the reaction AlH3(N(CH3)3)* → AlH3* + N(CH3)3* on Al/Co-terminated CoAl(110) precovered with 3.3 CH2CHCH2 per nm², 0.91 nm² cell
functional: optB88-vdW//rev-vdW-DF2
remark: the same calculation in rev-vdW-DF2 missed its lab check on clean surfaces' barriers; the clean surface was searched harder than the layer; only an estimate, as no saddle converged
ΔEa,app (covered − clean), with gas-phase reference states: 0.31 eV

rearranged configuration of F- and NH-bearing amorphous Si₃N₄, one impact of a neutral 50 eV Ar atom, impacting along the normal, in-plane distances 0.33 Å from H (1.0 Å below the top) and 0.78 Å from N (1.8 Å below the top), at 0 K, when the force on the projectile peaks
functional: r²SCAN molecular dynamics
remark: one trajectory, not a mean; a learned potential made the glass
force felt by the impacting particle: 25.3 eV/Å
distance r from the incident particle to the nearest H atom: 1.52 Å
projectile kinetic energy: 32.90 eV

H2O adsorbed on Al/Rh-terminated RhAl(110) precovered with 3.0 AlCl per nm², 1.01 nm² cell
functional: rev-vdW-DF2
remark: this method missed its lab check on clean surfaces; the search may have missed a lower arrangement of the layer
adsorption energy ΔE_ads (exothermic negative): -0.69 eV
ΔE_ads relative to the clean surface (positive = weaker adsorption): -0.16 eV

otherwise clean GaN(101̄0) under +1.5% in-plane strain, reaction H* + H* → H2(g) (recombinative desorption) at two bonded surface atoms (Ga-H and N-H), surface supercell of 1.35 nm²
functional: rev-vdW-DF2//r²SCAN+rVV10
remark: r2SCAN+rVV10 missed its lab check on barriers
activation energy: 2.35 eV
backward barrier from the adsorbed products: 0.73 eV

hexagonal La₂O₃ (No. 164), O-site N (N_O), N↑ − N↓ equivalent to 1 μB at q = +6 and 0 μB at q = +5, higher-lying local minimum at q = +5
functional: DD-r²SCAN
remark: it has rearranged away from the named sites; one charge is never the lowest (negative U); an unsure charge correction
ΔQ (+6/+5): 3.13 amu^½ Å
largest atomic displacement between the +6 and +5 charge states: 0.15 Å

regular Si atom (as a self-trapping site) near the interface of HfO2/SiO2 on Si(001) (model 2), 2.3 Å deep in a-SiO₂ beyond interface no. 3 (second interface of SiO₂ with HfO₂), site bound to 4 O
functional: HISS
remark: one site in one model; shallow levels aren't counted
stable charge state throughout the Si band gap: 0.00 e

reaction Ru(dmbd)(CO)3* → Ru(dmbd)(CO)2* + CO* on Ru(10-15), dmbd: 2,3-dimethylbutadiene
functional: harmonic transition-state theory on r²SCAN+rVV10//rev-vdW-DF2
remark: the same calculation in rev-vdW-DF2 missed its lab check on barriers; an earlier saddle may be higher; it probably has a faster way to split
decadic logarithm of the forward rate coefficient in s⁻¹ at 200 °C: 13.0
decadic logarithm of the forward rate coefficient in s⁻¹ at 300 °C: 12.9
decadic logarithm of the forward rate coefficient in s⁻¹ at 400 °C: 12.8

amorphous In-Zn-O with In:Zn = 5:1, O atom (bonded to 3 In at 2.05 to 2.15 Å), defect-free quenched configuration #6
functional: r²SCAN with semicore states
remark: such values missed their lab check; a learned potential made the glass
¹⁷O C_Q: 4.27 MHz

wurtzite ZnO (No. 186), Zn-site Pd (Pd_Zn), charge -1, spin 1/2, about Cs symmetry, nucleus: Pd with 3 O at 2.10 to 2.31 Å, part of the defect and with the most spin
functional: DD-PBE0 on HSE06 geometries
remark: transition-metal guests' couplings missed their lab check; the orbital term is left out, and may be large
isotropic ¹⁰⁵Pd hyperfine coupling a: -31.0 MHz
Pd-105 anisotropic hf coupling b (A_parallel = a_iso + 2b): 37.5 MHz

amorphous In-Ga-Zn oxide (In:Ga:Zn = 3:2:1), O atom (bonded to 3 In and 1 Ga at 1.91 to 2.45 Å), defect-free, quenched sample 7
functional: LAK on r²SCAN geometries
remark: such values missed their lab check; a learned potential made the glass; the sign means little, as η is near 1
¹⁷O C_Q: -3.78 MHz

reactant complex (RC) for the ligand-exchange reaction WO₂Cl₂ + AlH(CH₃)₂ → WH(O)₂Cl + Al(CH₃)₂Cl in the gas phase, multiplicity = 1
functional: PW6B95-D3(BJ)//ωB97X-D3(BJ)
remark: not checked against measurements
enthalpy change from the free reactants at 298 K: -150.0 kJ/mol

PtAl₂ (No. 225), suspended 0.76 nm diameter [110]-oriented nanowire, 11-atom Al₇Pt₄ repeat unit
functional: r2SCAN
remark: magnetic here, unlike the bulk, perhaps spuriously; another spin state competes
electronic density of states at the Fermi energy, N(EF): 0.696 states/(eV atom)